2H-NbS2 (#194), antimony atom occupying a niobium lattice site (Sb_Nb), sublattice concentration 1/8
functional: HSE06+D3(BJ)
DOS within ~0.4 eV of EF: 0.426 states/eV per atom

Zr2Ti3NbN6 (Pmm2), neutral N vacancy (site 6 of 6), 48-atom cell
functional: DFT-PBEsol
DOS within ~0.4 eV of EF: 0.411 states/eV per atom

D022 Pt3V (#139), scandium atom occupying a platinum lattice site (Sc_Pt) (site 2 of 2), sublattice concentration 1/27
functional: HISS
DOS within ~0.4 eV of EF: 0.444 states/eV per atom
DOS spin polarization near EF: 29.16 %
total magnetic moment per cell: 13.77 Bohr magnetons
largest local magnetic moment (spin contribution): 2.071 Bohr magnetons

tetragonal Cu4Sc3Y (#123), tantalum atom occupying a scandium lattice site (Ta_Sc) (site 3 of 3), sublattice concentration 1/12
functional: r2SCAN+SOC
remark: doubtful: the average over energy may be far from the value at the Fermi level itself, and can even change the other way
DOS within ~0.4 eV of EF: 0.704 states/eV per atom

monoclinic GaLaSe4Y4 (#8)
functional: DFT (r2SCAN)
DOS within ~0.4 eV of EF: 0.342 states/eV per atom

orthorhombic Co3Cu3Pt2 (#47)
functional: DFT-PBEsol
DOS within ~0.4 eV of EF: 1.119 states/eV per atom
DOS spin polarization near EF: -67.46 %
largest local magnetic moment (spin contribution): 1.843 Bohr magnetons

trigonal MoN3NbZr (#164), titanium atom occupying a molybdenum lattice site (Ti_Mo), sublattice concentration 1/8
functional: hybrid DFT (HSE06)
DOS within ~0.4 eV of EF: 0.307 states/eV per atom

trigonal C5Nb2Si2Zr (#156), arsenic atom occupying a carbon lattice site (As_C) (next to 4 Nb), sublattice concentration 1/20
functional: DFT (r2SCAN)
DOS within ~0.4 eV of EF: 0.238 states/eV per atom

WRu2 (C2/c)
functional: r2SCAN+SOC
DOS within ~0.4 eV of EF: 0.757 states/eV per atom

Mg12PtIn3 (P4/mmm), Hg substituting for In (site 2 of 2), 1 in 6
functional: AM05
DOS within ~0.4 eV of EF: 0.407 states/eV per atom

tetragonal Cl2CuFRb (#140), sulfur atom occupying a fluorine lattice site (S_F), sublattice concentration 1/6
functional: DFT-PBEsol
DOS within ~0.4 eV of EF: 0.316 states/eV per atom

tetragonal CuIn3Sr (#107), barium atom occupying a strontium lattice site (Ba_Sr), sublattice concentration 1/5
functional: BEEF-vdW
DOS within ~0.4 eV of EF: 0.439 states/eV per atom

tetragonal Cu4GaLa2Zn3 (#115)
functional: DFT (LDA)
DOS within ~0.4 eV of EF: 0.647 states/eV per atom

orthorhombic AlCo3Ti2 (#65), tantalum atom occupying a titanium lattice site (Ta_Ti), sublattice concentration 1/8
functional: DFT-PBEsol
DOS within ~0.4 eV of EF: 0.821 states/eV per atom
DOS spin polarization near EF: 15.85 %
total magnetic moment per cell: 7.8 Bohr magnetons
largest local magnetic moment (spin contribution): 0.766 Bohr magnetons

hexagonal Ir3Mn (#194)
functional: HSEsol
remark: not the ground state
DOS within ~0.4 eV of EF: 0.639 states/eV per atom
DOS spin polarization near EF: 36.54 %
largest local magnetic moment (spin contribution): 3.924 Bohr magnetons

NbWSi3C5 (P3m1), neutral C-on-Si antisite (site 2 of 3), 40-atom cell
functional: HISS+SOC
DOS within ~0.4 eV of EF: 0.218 states/eV per atom